First-principles data

According to DFT-PBEsol, B at the Σ17 (410)[001] symmetric tilt grain boundary in fcc Cu (one solute atom per 0.79 nm²) (remark: the same calculation in r2SCAN missed its lab check) has a min E<sub>seg</sub> vs. interstitial solute in bulk Cu (E<sub>seg</sub> < 0: segregation favored) of -1.64 eV.